Simulation summary

When distrontium rhodate (No. 142) is calculated with DFT-r2SCAN, the equilibrium crystal shape (ECS) elongation is 1, the flatness of the crystal's equilibrium form is 1.399, the dominant facet family's share of the equilibrium crystal shape (ECS) area is 43 %, the area-averaged γ of the equilibrium crystal shape (ECS) is 0.89 J/m², the 5 nm particle formation energy is -2.109 eV/atom and the Wadell sphericity of the Wulff polyhedron is 0.85. We ran r2SCAN+rVV10 on selenospinel Rh2CuSe4 and found that its equilibrium crystal shape (ECS) elongation is 1, its flatness of the crystal's equilibrium form is 1, its area-averaged γ of the equilibrium crystal shape (ECS) is 0.985 J/m², its 5 nm particle formation energy is -0.330 eV/atom and its Wadell sphericity of the Wulff polyhedron is 0.97. When Hf8N5 (No. 115) is calculated with DFT-r2SCAN, the equilibrium crystal shape (ECS) elongation is 1, the flatness of the crystal's equilibrium form is 1.02, the dominant facet family's share of the equilibrium crystal shape (ECS) area is 54 %, the area-averaged γ of the equilibrium crystal shape (ECS) is 1.861 J/m², the 5 nm particle formation energy is -1.246 eV/atom and the Wadell sphericity of the Wulff polyhedron is 0.87. When Zr5Ge3 (No. 193) is calculated with DFT-r2SCAN, the equilibrium crystal shape (ECS) elongation is 1, the flatness of the crystal's equilibrium form is 1.106, the dominant facet family's share of the equilibrium crystal shape (ECS) area is 38 %, the area-averaged γ of the equilibrium crystal shape (ECS) is 1.84 J/m², the 5 nm particle formation energy is -0.588 eV/atom and the Wadell sphericity of the Wulff polyhedron is 0.96.